In the lab, unstrained AlTi (phase not stated) shows a resistivity of 48.5 μΩ cm (fused sample). When gamma-AlTi (biaxial ε_∥ = +1.5%, (001) plane) is calculated with DFT (PBEsol), the minimum optical phonon frequency ω_min at the Γ point (imaginary modes negative) is 272.6 cm^-1, the basal-plane resistivity due to electron-phonon scattering at 300 K is 17.22 μΩ cm, the phonon-limited resistivity along the c axis at 300 K is 28.94 μΩ cm, the electron-phonon coupling strength λ is 0.431 and the electron mean free path (EMFP) at 300 K is 5.088 nm.

When HfZn3 in Fm-3m is calculated with r2SCAN meta-GGA, the minimum optical phonon frequency ω_min at the Γ point (imaginary modes negative) is 131.6 cm^-1.

When ordered Sc0.5In0.5N in R3m (P = 5 GPa) is calculated with DFT (PBEsol), the minimum optical phonon frequency ω_min at the Γ point (imaginary modes negative) is 101.4 cm^-1, the average lattice thermal conductivity at 300 K is 60.79 W/(m·K), the basal-plane (⊥ c) lattice thermal conductivity at T = 300 K is 72.69 W/(m·K), the lattice thermal conductivity κ_L along c at 300 K is 37.00 W/(m·K) and the average lattice thermal conductivity of the isotopically pure crystal at 300 K is 61.08 W/(m·K).

When NiTa3 in Pm-3m is calculated with MACE-MPA-0 (machine-learned potential), the minimum optical phonon frequency ω_min at the Γ point (imaginary modes negative) is 64.37 cm^-1.